DFT results

When an F atom (bonded to C, and to Mg of the surface; F-C 1.52 Å, F-surface Mg 2.08 Å) of intact adsorbed hexafluorobutadiene on bare (100) face of MgO (adsorbed at a surface density of 0.71 × 10¹⁴ per cm²) is calculated with r2SCAN ΔSCF on r2SCAN+rVV10 geometries (remark: not checked against measurements; at best metastable, as a reacted form is lower), the EB(F 1s) − EB(F 1s of gaseous C4F6, site bonded to C at 1.35 Å) is -3.53 eV, the initial-state part of the F 1s shift (relative to F bonded to C in gaseous C4F6, 1.35 Å from its heavy neighbour) is -1.88 eV and the final-state (screening) part of the F 1s shift (relative to F bonded to C in gaseous C4F6, 1.35 Å from its heavy neighbour) is -1.65 eV.

We ran r2SCAN ΔSCF on r2SCAN+rVV10 geometries on an F atom (bonded to Cl; accepting an H bond from O) of intact adsorbed ClF3 on hydroxylated wurtzite ZnO(0001), with 5.6 bridging OH per nm² (coverage 0.92 per nm²) (remark: not checked against measurements; the slab has an unscreened polarization field; partly dissociated, with a bond stretched by over 18%; at best metastable, as a reacted form is lower; a bond of the surface opens; less sure, as electrons probably drifted into a level that the hole pulls down) and found that its EB(F 1s) − EB(F 1s of gaseous ClF3, site bonded to Cl at 1.61 Å) is -8.23 eV and its final-state (screening) part of the F 1s shift (relative to F bonded to Cl in gaseous ClF3, 1.61 Å from its heavy neighbour) is -2.32 eV.

When an F atom (bonded to H, and to Ti of the surface; donating an H bond to O) of intact adsorbed HF on clean (101)-oriented anatase-type TiO2 surface (adsorbed at a surface density of 0.86 × 10¹⁴ per cm²) is calculated with PBEsol ΔSCF on r2SCAN+rVV10 geometries (remark: not checked against measurements), the F 1s core-level shift (CLS) from the line of F bound to H in gas-phase HF is -1.95 eV.

When a Sc-on-Si substitution neighboring interstitial F (Sc_Si–F_i) in 4H-silicon carbide (P63mc) (4H polytype, charge 0, on the C site with 4 Si at 1.89 Å and the Si site with 4 C at 1.88 to 1.89 Å, atom: F with 1 C at 1.43 Å and 1 Sc at 1.87 Å, part of the defect) is calculated with HSE06 ΔSCF on r2SCAN geometries (remark: such values missed their lab check, which had only other elements), the F 1s core-level binding energy shift relative to substitutional F on the C site in charge state +1 is -0.54 eV.

We ran r2SCAN ΔSCF on r2SCAN+rVV10 geometries on an F atom (in CF; bonded to C) of reacted CF2 (split into CF (on Si and Ti) and F (on Ti)) on clean C54-TiSi2(001) (adsorbed at a surface density of 0.64 × 10¹⁴ per cm²) (remark: not checked against measurements; the thin slab distorts; the surface is metastable, as it has a lower form; other products may be lower) and found that its F 1s binding energy shift relative to F bonded to C in gas-phase CF2 (work function of the adsorbate-free surface added) is -6.27 eV, its F 1s BE shift, initial-state part (adsorbate-free surface WF added, reference: F bonded to C in gas-phase CF2) is -2.56 eV and its F 1s BE shift due to final-state effects, referenced to F bound to C in CF2 vapor (WF of the adsorbate-free surface added to the BE) is -3.71 eV.

When an F atom (bonded to N of the surface) of reacted SF6 (split into F3S (on N), F (on N) and 2 × F (on Ga)) on bare (10-10) face of GaN (adsorbed at a surface density of 1.01 × 10¹⁴ per cm²) is calculated with PBEsol ΔSCF on r2SCAN+rVV10 geometries (remark: not checked against measurements; other products may be lower; less sure, as electrons probably drifted into a level that the hole pulls down), the F 1s core-level shift (CLS) from the line of F bound to S in gas-phase SF6 is -4.14 eV.

We ran HSE06 ΔSCF on r2SCAN+rVV10 geometries on an F atom (bonded to Xe, and to Hf of the surface) of intact adsorbed XeF2 on HfO2 (amorphous, 6.7 surface F per nm²) (adsorbed at a surface density of 0.84 × 10¹⁴ per cm²) (remark: not checked against measurements; one small patch, and a learned potential made the glass; the surface is metastable, as it has a lower form; at best metastable, as a reacted form is lower; less sure, as electrons probably drifted into a level that the hole pulls down) and found that its F 1s core-level shift (CLS) from the line of F bound to Xe in gas-phase XeF2 is 0.43 eV.

When an F atom (bonded to C; one of 6 alike) of intact adsorbed hexafluoroacetylacetone (enol) on hydroxyl-covered monoclinic ZrO2(-111) with a bridging OH density of 4.5 × 10¹⁴ cm⁻² (adsorbed at a surface density of 0.75 × 10¹⁴ per cm²) is calculated with r2SCAN ΔSCF on r2SCAN+rVV10 geometries (remark: not checked against measurements; at best metastable, as a reacted form is lower; a bond of the surface opens), the ΔEB(F 1s) vs. F bonded to C in gas-phase Hhfac, mean of 6 alike atoms is -1.67 eV, the initial-state part of the F 1s shift (relative to F bonded to C in gaseous Hhfac, a mean over 6 such atoms) is -0.77 eV and the final-state (screening) part of the F 1s shift (relative to F bonded to C in gaseous Hhfac, a mean over 6 such atoms) is -0.90 eV.